r2SCAN+rVV10 gives Sc-doped, O-deficient tetragonal ZrO2 (P42/nmc) with Sc on 12.5% of cation sites and compensating vacancies on 3.12% of O sites (epitaxially strained to the (111) plane of the polar phase at 0% biaxial strain, in its own lowest-energy orientation, single Zr28Sc4O62 SQS) a mean Bader charge of Sc of 2.12 e, a mean Bader charge of Zr of 2.69 e and a mean Bader charge of O of -1.35 e.